Computed values

Q: What does GAM give for Pb substituting for Mg in Ba2MgAu (R3m) (1 in 7)?
A: The DOS within ~0.4 eV of E<sub>F</sub> is 1.047 states/eV per atom.

Q: What does optB88-vdW give for Zr<sub>2</sub>Ta<sub>2</sub>WC<sub>5</sub> (Cm)?
A: The DOS within ~0.4 eV of E<sub>F</sub> is 0.301 states/eV per atom.

Task: estimate the GGA-PBEsol result for sulfur replacing oxygen (next to 2 Sn) in Ba<sub>3</sub>ScSn<sub>2</sub>O<sub>9</sub> (P-3m1) (1 in every 18 substituted).
Answer: DOS within ~0.4 eV of E<sub>F</sub> 0.553 states/eV per atom

Q: What does r2SCAN meta-GGA give for BaCuSn (P6<sub>3</sub>/mmc)?
A: The DOS within ~0.4 eV of E<sub>F</sub> is 0.672 states/eV per atom.

Task: estimate the mBEEF result for Sr<sub>2</sub>LaMg<sub>3</sub>Pd<sub>6</sub>Hg<sub>3</sub> (F222).
Answer: DOS within ~0.4 eV of E<sub>F</sub> 0.403 states/eV per atom

Task: estimate the HSE06 hybrid DFT result for neutral carbon in an interstitial position in Ag<sub>5</sub>Al<sub>4</sub> (I4/mmm) (27 atoms/cell).
Answer: DOS within ~0.4 eV of E<sub>F</sub> 0.280 states/eV per atom

Q: What does r2SCAN+rVV10 give for neutral fluorine in an interstitial position in NbMoSeTe<sub>3</sub> (P3m1) (24 atoms/cell) (remark: doubtful)?
A: The DOS within ~0.4 eV of E<sub>F</sub> is 0.351 states/eV per atom, the total spin magnetic moment of the cell is 2.292 Bohr magnetons and the largest local spin magnetic moment μ<sub>spin</sub> is 0.340 Bohr magnetons.

Task: estimate the r2SCAN meta-GGA result for LaPd<sub>3</sub>In<sub>2</sub> (P6<sub>3</sub>/mmc).
Answer: DOS within ~0.4 eV of E<sub>F</sub> 0.517 states/eV per atom